First-principles data

| Crystal | Space group | Theory | Electronic density of states near the Fermi level (within about 0.4 eV) [states/eV per atom] |
|---|---|---|---|
| tetragonal lanthanum silver silicide (LaAg2Si2) | I4/mmm, no. 139 | HISS | 0.210 |